Within r2SCAN, Ba3RhZn2 (No. 63) is found to have a bulk modulus B of 18 GPa.
Within r²SCAN+U, γ-iron oxyhydroxide (No. 63) is found to have a bulk modulus B of 168 GPa. Experiment gives FeO2H (goethite, Pnma) a bulk modulus of 140.3 GPa (298 K, fitted with K' = 4.6, diamond anvil cell XRD).
Within r²SCAN+rVV10, O8SnTi3 (No. 71) is found to have a bulk modulus B of 233 GPa.
Within r²SCAN+rVV10, KLaNb2O7 (Amm2) is found to have a bulk modulus B of 82 GPa.
GdS2 (gadolinium disulfide) (No. 14) was studied in r2SCAN, where its bulk modulus B equals 83 GPa.
FeNaO4Sn (No. 26) was studied in r²SCAN+U, where its bulk modulus B equals 139 GPa.
CdTe4Zn3 (No. 215) was studied in r²SCAN+rVV10, where its bulk modulus B equals 49 GPa.
In2S8Zn5 (No. 119) was studied in r2SCAN, where its bulk modulus B equals 59 GPa.
GaMg3N (No. 221) was studied in r2SCAN, where its bulk modulus B equals 81 GPa.
Bi4Mn3O12Sc (No. 5) was studied in r2SCAN, where its bulk modulus B equals 99 GPa.
Within r2SCAN, PtSbSi (No. 61) is found to have a bulk modulus B of 135 GPa.
Within r²SCAN+rVV10, AgMg2GaS4 (Pmn21) is found to have a bulk modulus B of 65 GPa.
Mn2CoAl2B2 (Cmmm) was studied in r2SCAN, where its bulk modulus B equals 147 GPa.
Within r2SCAN, double perovskite Cs2F6InK is found to have a bulk modulus B of 37 GPa.
Al4NiZn (No. 141) was studied in r2SCAN, where its bulk modulus B equals 102 GPa.
Within r²SCAN+rVV10, Ge2S3 (No. 12) is found to have a bulk modulus B of 12 GPa.